Crystal  Symmetry  Theory  Result
Ga6 La2 Ni1  Fm-3m  r2SCAN  mean Bader charge (La) 1.33 e; mean Bader charge (Ni) -0.36 e; mean Bader charge (Ga) -0.38 e
Al1 Fe1 Zr4  P4/mcc  r2SCAN  resistivity times mean free path along worst axis 33.8 ×10⁻¹⁶ Ω m²
CrSiF6·4H2O  P21/c  r2SCAN+U+rVV10  electron density of states mass 20 m_e; effective density of conduction states at 300 K 2.3e+21 per cm³; distance to the next conduction band of its spin 0.00 eV; distance to the conduction bottom of the other spin 0.44 eV; hole density of states mass 18 m_e; effective density of valence states at 300 K 1.9e+21 per cm³
Au2 Ba1  P6/mmm  r2SCAN  mean Bader charge (Ba) 1.38 e; mean Bader charge (Au) -0.69 e
Ag3 As2 Mg1 O8  P1  r2SCAN  electron density of states mass 3.0 m_e; effective density of conduction states at 300 K 1.3e+20 per cm³; distance to the next conduction band of its spin 2.78 eV; distance to the conduction bottom of the other spin 1.42 eV; hole mass 8.2 m_e; hole density of states mass 10 m_e
Ag1 Cs3 Se1  P21/m  r2SCAN+rVV10  energy of formation -0.74 eV per atom
F19 Mg1 O5 V6  P1  r2SCAN+U+rVV10  volume 12.0 Å³ per atom
As1 In1 Se3  C2/m  r2SCAN+rVV10  hole mass (along b) 0.23 m_e; hole mass (at 11° from a) 45 m_e
Pd2 Sn1 Sr1  R-3m  r2SCAN  absorption of a small sphere in water (400 to 700 nm) 37 μm²/μm³; absorption of a small sphere in water (700 to 1350 nm) 3.8 μm²/μm³
CsRbP3  Fmmm  r2SCAN+rVV10  energy above hull 2 meV/atom; cohesive energy 3.04 eV/atom; density 3.11 g/cm³
V2IrC  P63/mmc  r2SCAN  states at the Fermi level per eV per atom of its element (V 3d) 0.87; states at the Fermi level per eV per atom of its element (Ir 5d) 0.54; states at the Fermi level per eV per atom of its element (C 2p) 0.051
double perovskite Cs2TlAgBr6  -  r2SCAN+rVV10  volume 33.7 Å³ per atom
Sb3 Te1 Y4  Pmmm  r2SCAN+rVV10  plasma frequency 3.60 eV; rms Fermi velocity 7.81 ×10⁵ m/s; resistivity times mean free path 30.0 ×10⁻¹⁶ Ω m²; lowest plasma frequency 3.54 eV; highest plasma frequency 3.70 eV; resistivity times mean free path along best axis 28.8 ×10⁻¹⁶ Ω m²
Ag1 Ba1 La1 Si3  Fmmm  r2SCAN  mean Bader charge (Ba) 1.21 e; mean Bader charge (La) 1.47 e; mean Bader charge (Ag) -0.59 e; mean Bader charge (Si) -0.70 e
Ba1 Ca6 Mg6  Immm  r2SCAN  bulk modulus 24 GPa
TaNi12Ge3  P4/mmm  r2SCAN  states at Fermi level with spin-orbit coupling 0.22 per eV per atom